V2O (space group P-3m1) by PBEsol (remark: doubtful: the cell is unstable against strain in DFT) -> C11 324.3 GPa, C12 227.4 GPa, C13 173.9 GPa, C33 468.1 GPa, C44 -334.8 GPa
Rb2PbCl6 (rubidium hexachloroplumbate) (space group P-3m1) by PET-OMat-S (machine-learned potential) -> C11 20.79 GPa, C12 7.20 GPa, C13 1.04 GPa, C33 6.11 GPa, C44 -0.84 GPa
Nb3Ru4Mo (space group P4/mmm) by PET-OMat-S (machine-learned potential) (remark: doubtful: the cell is unstable against strain in DFT) -> C11 179.1 GPa, C12 316.3 GPa, C13 182.1 GPa, C33 339.2 GPa, C44 62.31 GPa
K2HgF5 (space group P4/mmm) by PET-MAD-S 1.6 (machine-learned potential) (remark: doubtful: the cell is unstable against strain in DFT) -> C11 33.28 GPa, C12 6.62 GPa, C13 14.49 GPa, C33 77.71 GPa, C44 -33.10 GPa
HfZrGe (space group P4/nmm) by PET-OMAD-S (machine-learned potential) -> C11 134.0 GPa, C12 137.0 GPa, C13 75.32 GPa, C33 254.7 GPa, C44 65.34 GPa
CoGa2Al6 (space group P-62m) by SevenNet-0 (machine-learned potential) (remark: doubtful: it relaxed to a cell whose proportions differ from the given one's by over 8%) -> C11 98.39 GPa, C12 84.53 GPa, C13 50.76 GPa, C33 74.64 GPa, C44 -6.70 GPa
Ca4In (space group I4/m) by PET-OMAD-S (machine-learned potential) -> C11 -19.09 GPa, C12 41.34 GPa, C13 12.14 GPa, C33 34.51 GPa, C44 15.21 GPa
Na2AlF5 (space group P4/mmm) by PET-MAD-S 1.6+D3(BJ) (machine-learned potential) (remark: doubtful: the cell is unstable against strain in DFT) -> C11 70.02 GPa, C12 7.63 GPa, C13 11.01 GPa, C33 173.7 GPa, C44 -10.59 GPa
Ba2OsBiO6 (space group R-3) by PBEsol (remark: not the ground state) -> C11 176.0 GPa, C12 144.2 GPa, C13 105.0 GPa, C33 181.7 GPa, largest atomic spin magnetic moment 1.501 μ_B
KBaAgVSe4 (space group I-4) by PBEsol (remark: doubtful: the cell is unstable against strain in DFT) -> C11 55.15 GPa, C12 30.57 GPa, C13 18.00 GPa, C33 46.36 GPa, C44 5.44 GPa
Li2AuCl (space group Fm-3m) by HSEsol (remark: doubtful: the cell is unstable against strain in DFT) -> C11 91.94 GPa, C12 4.20 GPa, C44 -9.94 GPa
Mg3PtCu2 (space group P4/mmm) by PBEsol (remark: doubtful: the cell is unstable against strain in DFT) -> C11 75.09 GPa, C12 106.7 GPa, C13 83.69 GPa, C33 106.8 GPa, C44 73.67 GPa
RbLiAg2Te2 (space group P-3m1) by MACE-MPA-0 (machine-learned potential) (remark: doubtful: the cell is unstable against strain in DFT) -> C11 39.87 GPa, C12 41.44 GPa, C13 13.27 GPa, C33 38.96 GPa, C44 2.67 GPa
CdNbAu2 (space group P4/mmm) by SevenNet-0 (machine-learned potential) -> C11 104.4 GPa, C12 108.5 GPa, C13 116.4 GPa, C33 166.9 GPa, C44 26.84 GPa
Zr2P2S (space group I4/mmm) by PET-MAD-S 1.6 (machine-learned potential) (remark: doubtful: the cell is unstable against strain in DFT) -> C11 45.69 GPa, C12 117.7 GPa, C13 55.26 GPa, C33 65.48 GPa, C44 10.48 GPa
Ba2CoGa (space group R3m) by SevenNet-l3i5 (machine-learned potential) -> C11 30.19 GPa, C12 31.52 GPa, C13 0.16 GPa, C33 0.27 GPa, C44 -0.10 GPa
NaInS2 (space group P3m1) by AM05 -> C11 80.28 GPa, C12 33.15 GPa, C13 22.82 GPa, C33 88.29 GPa, C44 -5.41 GPa
CaCd2ZnS4 (space group R3m) by PBEsol (remark: doubtful: the cell is unstable against strain in DFT) -> C11 76.32 GPa, C12 47.29 GPa, C13 40.69 GPa, C33 99.38 GPa, C44 -6.69 GPa
Si3H12GaN (space group R3m) by rVV10 -> C11 15.09 GPa, C12 8.15 GPa, C13 5.47 GPa, C33 21.68 GPa, C44 4.41 GPa
ScNb2Al (space group P4/mmm) by HSE06 -> C11 140.0 GPa, C12 154.2 GPa, C13 86.94 GPa, C33 209.4 GPa, C44 85.94 GPa
Nb3Cr (space group P4/mmm) by SevenNet-l3i5 (machine-learned potential) -> C11 242.3 GPa, C12 152.7 GPa, C13 140.2 GPa, C33 176.8 GPa, C44 -3.84 GPa
Al2STe2 (space group I41md) by PBEsol (remark: doubtful: the cell is unstable against strain in DFT) -> C11 66.06 GPa, C12 13.92 GPa, C13 6.10 GPa, C33 33.65 GPa, C44 12.39 GPa
LaRh2Li4 (space group I4/mmm) by MACE-MPA-0 (machine-learned potential) (remark: doubtful: the cell is unstable against strain in DFT) -> C11 60.26 GPa, C12 68.24 GPa, C13 46.21 GPa, C33 118.6 GPa, C44 6.01 GPa
Ge7S2SeTe4 (space group R3m) by PBEsol (remark: doubtful: the cell is unstable against strain in DFT) -> C11 110.3 GPa, C12 25.99 GPa, C13 27.87 GPa, C33 54.18 GPa, C44 -5.33 GPa
CdGe2SeTe2 (space group P3m1) by rVV10 (remark: doubtful: the cell is unstable against strain in DFT) -> C11 67.27 GPa, C12 29.25 GPa, C13 15.26 GPa, C33 33.23 GPa, C44 -10.15 GPa
Ba2Ni2Pt (space group P-3m1) by PET-OMat-S (machine-learned potential) -> C11 96.00 GPa, C12 38.32 GPa, C13 0.22 GPa, C33 -0.23 GPa, C44 0.21 GPa, largest normal-mode wavenumber at the simulation cell's Brillouin-zone center 200.4 cm-1
TiNb3C3 (space group R3m) by PBEsol (remark: doubtful: the cell is unstable against strain in DFT) -> C11 430.5 GPa, C12 154.2 GPa, C13 134.6 GPa, C33 415.2 GPa, C44 -105.3 GPa
In2Ag2SnSb (space group P4mm) by MACE-MPA-0 (machine-learned potential) -> C11 57.23 GPa, C12 35.27 GPa, C13 39.89 GPa, C33 57.84 GPa, C44 0.06 GPa
Zr2GeSnO8 (space group I-4) by PBEsol (remark: doubtful: the cell is unstable against strain in DFT) -> C11 221.7 GPa, C12 331.9 GPa, C13 120.8 GPa, C33 311.2 GPa, C44 6.88 GPa
Cu2PtNiAl2 (space group P4mm) by PET-OMat-S (machine-learned potential) (remark: doubtful: the cell is unstable against strain in DFT) -> C11 119.5 GPa, C12 160.8 GPa, C13 144.2 GPa, C33 198.2 GPa, C44 91.57 GPa
MgScIrPb (space group F-43m) by MACE-MPA-0 (machine-learned potential) -> C11 89.03 GPa, C12 107.5 GPa, C44 -5.89 GPa
K2MgSiTe4 (space group I-4) by PET-MAD-S 1.6 (machine-learned potential) (remark: doubtful: the cell is unstable against strain in DFT) -> C11 44.83 GPa, C12 14.82 GPa, C13 14.15 GPa, C33 18.41 GPa, C44 8.95 GPa